| formula | space group | case | method | remark | electron affinity [eV] |
|---|---|---|---|---|---|
| PtPd₂Te₃Se₃ | R3 | 2D form, 1 layer thick | HSE06+D3(BJ) | doubtful: this k-mesh is coarse for a metal | 4.02 |
| TaWReS6 | Cm | sheet, 1 layer | HSE06+D3(BJ) | - | 4.29 |
| Cs₂PbF₂Cl₂ (100) | I4/mmm | 12.2 Å thick film | MS-B86bl | - | 1.29 |
| Sc₂PBi (11-20) | P6₃/mmc | 5.7 Å thick film | hybrid DFT (HSE06) | - | 4.06 |
| ScCuOS (101) | P4/nmm | 9.9 Å thick film | DFT-PBEsol | - | 3.24 |
| Na₂TlNbO₄ (100) | I-42m | 8.8 Å thick film | DFT (r2SCAN) | - | 3.45 |
| InAl₂NAs₂ (010) | Cm | 5.6 Å thick film | MS-PBEl | - | 4.24 |
| SiSe₂ | P-4m2 | 2D form, 3-layer-thick film | rSCAN | - | 3.71 |
| RbVBr3 | P63/mmc | (10-10) surface, 12.7 Å film | hybrid DFT (HSE06) | - | 1.33 |
| beta-SrCN2 | R-3m | (10-10) surface, 5.7 Å film | DFT (r2SCAN) | - | 2.61 |
| Cs₂BaI₄ (001) | C2/m | 9.3 Å thick film | DFT-PBEsol | - | 2.13 |
| Sn4PtS3Se7 | Cm | sheet, 1 layer | HISS | doubtful | 4.93 |
| MgCd₂Cl₆ | - | neutral chlorine vacancy (V_Cl) (next to 3 Cd) in a sheet, 27-atom supercell | MS1 | doubtful | 4.67 |
| SrMg2As2 | P-3m1 | (10-11) surface, 6.8 Å film | HISS | - | 1.95 |
| Cu₂SiS₃ (100) | Cmc2₁ | 16.2 Å thick film | DFT (LDA) | - | 3.79 |
| AgCuTl₂Cl₆ (100) | I4/mmm | 6.9 Å thick film | hybrid DFT (HSE06) | doubtful: this k-mesh is coarse for a metal | 6.12 |